r2SCAN gives Y3Rh (Cmcm) a principal component of the electric field gradient at the rhodium site of 9.04 ×10²¹ V/m² and an asymmetry parameter of the electric field gradient at Rh of 0.25.
r2SCAN predicts that YIr2Ga2 (I4/mmm) has a principal component of the electric field gradient at the iridium site of -14.8 ×10²¹ V/m², an asymmetry parameter of the electric field gradient at Ir of 0.00, an absolute value of the nuclear quadrupole coupling constant of iridium of 293 MHz and a position of the highest-frequency peak in the iridium NQR spectrum of 146 MHz.
r2SCAN gives TiNbNiAu (P4mm) a principal component of the electric field gradient at the gold site of -17.9 ×10²¹ V/m², an asymmetry parameter of the electric field gradient at Au of 0.00, an absolute value of the nuclear quadrupole coupling constant of gold of 237 MHz and a position of the highest-frequency peak in the gold NQR spectrum of 118 MHz.
r2SCAN gives La2Mn3IrSi4 (P-4m2) a principal component of the electric field gradient at the iridium site of -3.97 ×10²¹ V/m² and an asymmetry parameter of the electric field gradient at Ir of 0.00.
r2SCAN gives CaPtGe (Imm2) a principal component of the electric field gradient at the platinum site of 24.6 ×10²¹ V/m² and an asymmetry parameter of the electric field gradient at Pt of 0.03.
r2SCAN predicts that Y2RhIrIn4 (Amm2) has a principal component of the electric field gradient at the iridium site of -8.95 ×10²¹ V/m², an asymmetry parameter of the electric field gradient at Ir of 0.50, an absolute value of the nuclear quadrupole coupling constant of iridium of 177 MHz and a position of the highest-frequency peak in the iridium NQR spectrum of 91.8 MHz.
r2SCAN gives BaPt3AuGa (P-6m2) a principal component of the electric field gradient at the platinum site of -18.8 ×10²¹ V/m² and an asymmetry parameter of the electric field gradient at Pt of 0.45.
r2SCAN predicts that Sc6PtAg5 (Immm) has a principal component of the electric field gradient at the platinum site of -3.98 ×10²¹ V/m² and an asymmetry parameter of the electric field gradient at Pt of 0.43.
r2SCAN gives YRuIrSi2 (I-4m2) a principal component of the electric field gradient at the iridium site of 10.7 ×10²¹ V/m², an asymmetry parameter of the electric field gradient at Ir of 0.00, an absolute value of the nuclear quadrupole coupling constant of iridium of 211 MHz and a position of the highest-frequency peak in the iridium NQR spectrum of 105 MHz.
r2SCAN gives SrIrF5 (C2/c) a principal component of the electric field gradient at the iridium site of -24.5 ×10²¹ V/m² and an asymmetry parameter of the electric field gradient at Ir of 0.92.
r²SCAN+rVV10 predicts that PtAu2In2Bi2 (C2/m) has a principal component of the electric field gradient at the platinum site of -10.4 ×10²¹ V/m², an asymmetry parameter of the electric field gradient at Pt of 0.53, a principal component of the electric field gradient at the gold site of -18.9 ×10²¹ V/m², an asymmetry parameter of the electric field gradient at Au of 0.34, an absolute value of the nuclear quadrupole coupling constant of gold of 250 MHz and a position of the highest-frequency peak in the gold NQR spectrum of 128 MHz.
r2SCAN predicts that Mg8AgAu2 (C2/m) has a principal component of the electric field gradient at the gold site of 11.0 ×10²¹ V/m², an asymmetry parameter of the electric field gradient at Au of 0.15, an absolute value of the nuclear quadrupole coupling constant of gold of 146 MHz and a position of the highest-frequency peak in the gold NQR spectrum of 73.2 MHz.
r2SCAN gives HfCoNiPt (Pmmm) a principal component of the electric field gradient at the platinum site of 8.05 ×10²¹ V/m² and an asymmetry parameter of the electric field gradient at Pt of 0.82.
r2SCAN gives AgHgAsS3 (Cc) a principal component of the electric field gradient at the mercury site of -36.0 ×10²¹ V/m², an asymmetry parameter of the electric field gradient at Hg of 0.43, an absolute value of the nuclear quadrupole coupling constant of mercury of 337 MHz and a position of the highest-frequency peak in the mercury NQR spectrum of 173 MHz.
r2SCAN predicts that Tl2HgNp3O12 (C2/m) has a principal component of the electric field gradient at the mercury site of -57.9 ×10²¹ V/m², an asymmetry parameter of the electric field gradient at Hg of 0.08, an absolute value of the nuclear quadrupole coupling constant of mercury of 542 MHz and a position of the highest-frequency peak in the mercury NQR spectrum of 271 MHz.
r2SCAN predicts that PdPtCuIn (I-4m2) has a principal component of the electric field gradient at the platinum site of 14.0 ×10²¹ V/m² and an asymmetry parameter of the electric field gradient at Pt of 0.00.
r2SCAN gives SrRuIrGa2 (I-4m2) a principal component of the electric field gradient at the iridium site of 19.7 ×10²¹ V/m², an asymmetry parameter of the electric field gradient at Ir of 0.00, an absolute value of the nuclear quadrupole coupling constant of iridium of 389 MHz and a position of the highest-frequency peak in the iridium NQR spectrum of 195 MHz.
r²SCAN+rVV10 gives Y3RuSe (P21/m) a principal component of the electric field gradient at the ruthenium site of -6.66 ×10²¹ V/m², an asymmetry parameter of the electric field gradient at Ru of 0.25, an absolute value of the nuclear quadrupole coupling constant of ruthenium of 74.1 MHz, a position of the highest-frequency peak in the ruthenium NQR spectrum of 22.0 MHz, a principal component of the electric field gradient at the selenium site of 3.57 ×10²¹ V/m² and an asymmetry parameter of the electric field gradient at Se of 0.47.
r2SCAN predicts that CaRh2IrGa4 (R-3m) has a principal component of the electric field gradient at the iridium site of -2.34 ×10²¹ V/m², an asymmetry parameter of the electric field gradient at Ir of 0.00 and an absolute value of the nuclear quadrupole coupling constant of iridium of 46.2 MHz.
r2SCAN predicts that TiPd3Pt4 (I4/mmm) has a principal component of the electric field gradient at the platinum site of -5.56 ×10²¹ V/m² and an asymmetry parameter of the electric field gradient at Pt of 0.04.
r²SCAN+rVV10 predicts that AgAuGa2Te4 (I-4) has a principal component of the electric field gradient at the gold site of 4.16 ×10²¹ V/m², an asymmetry parameter of the electric field gradient at Au of 0.00, an absolute value of the nuclear quadrupole coupling constant of gold of 55.0 MHz and a position of the highest-frequency peak in the gold NQR spectrum of 27.5 MHz.
r2SCAN predicts that HfMnRhPt (I-4m2) has a principal component of the electric field gradient at the hafnium site of 4.88 ×10²¹ V/m², an absolute value of the nuclear quadrupole coupling constant of hafnium of 398 MHz and a position of the highest-frequency peak in the hafnium NQR spectrum of 85.2 MHz.
r2SCAN gives IrO2F (Cc) a principal component of the electric field gradient at the iridium site of 15.5 ×10²¹ V/m², an asymmetry parameter of the electric field gradient at Ir of 0.95, an absolute value of the nuclear quadrupole coupling constant of iridium of 305 MHz and a position of the highest-frequency peak in the iridium NQR spectrum of 174 MHz.
r2SCAN predicts that La5Pt2Ge5 (C2/m) has a principal component of the electric field gradient at the platinum site of 47.5 ×10²¹ V/m² and an asymmetry parameter of the electric field gradient at Pt of 0.09.
r2SCAN gives La4AuGe3 (Pmm2) a principal component of the electric field gradient at the gold site of 30.8 ×10²¹ V/m², an asymmetry parameter of the electric field gradient at Au of 0.54, an absolute value of the nuclear quadrupole coupling constant of gold of 408 MHz and a position of the highest-frequency peak in the gold NQR spectrum of 214 MHz.
r2SCAN predicts that Mg6AuGa2 (Immm) has a principal component of the electric field gradient at the gold site of 5.45 ×10²¹ V/m², an asymmetry parameter of the electric field gradient at Au of 0.30, an absolute value of the nuclear quadrupole coupling constant of gold of 72.1 MHz and a position of the highest-frequency peak in the gold NQR spectrum of 36.6 MHz.
r2SCAN predicts that Sr2AuZn3Ge4 (P-4m2) has a principal component of the electric field gradient at the gold site of -7.03 ×10²¹ V/m² and an asymmetry parameter of the electric field gradient at Au of 0.00.
r²SCAN+rVV10 gives AuGeSb (C2) a principal component of the electric field gradient at the gold site of 39.4 ×10²¹ V/m², an asymmetry parameter of the electric field gradient at Au of 0.08, an absolute value of the nuclear quadrupole coupling constant of gold of 521 MHz and a position of the highest-frequency peak in the gold NQR spectrum of 261 MHz.
r2SCAN predicts that TlAu(IO3)4 (C2) has a principal component of the electric field gradient at the gold site of 13.8 ×10²¹ V/m², an asymmetry parameter of the electric field gradient at Au of 0.20, an absolute value of the nuclear quadrupole coupling constant of gold of 183 MHz and a position of the highest-frequency peak in the gold NQR spectrum of 92.0 MHz.
r2SCAN predicts that Ba3IrO7 (P4/mbm) has a principal component of the electric field gradient at the iridium site of 20.3 ×10²¹ V/m², an asymmetry parameter of the electric field gradient at Ir of 0.18, an absolute value of the nuclear quadrupole coupling constant of iridium of 400 MHz and a position of the highest-frequency peak in the iridium NQR spectrum of 201 MHz.
r2SCAN predicts that Pd3AuZn4 (P4/mmm) has a principal component of the electric field gradient at the gold site of 8.56 ×10²¹ V/m², an asymmetry parameter of the electric field gradient at Au of 0.00, an absolute value of the nuclear quadrupole coupling constant of gold of 113 MHz and a position of the highest-frequency peak in the gold NQR spectrum of 56.6 MHz.
r2SCAN gives Zr4IrAu (P4/mmm) a principal component of the electric field gradient at the iridium site of -12.4 ×10²¹ V/m², an asymmetry parameter of the electric field gradient at Ir of 0.00, an absolute value of the nuclear quadrupole coupling constant of iridium of 245 MHz, a position of the highest-frequency peak in the iridium NQR spectrum of 122 MHz, a principal component of the electric field gradient at the gold site of -19.4 ×10²¹ V/m² and an asymmetry parameter of the electric field gradient at Au of 0.00.